DFT results

According to MACE-MPA-0 (machine-learned potential), FePtCuNi2 (space group Cm, #8) (R3m chemical order, 40% hetero-pairs) has a total energy minus that of the Pm configuration in which 47% of pairs are unlike of -24.04 meV atom⁻¹.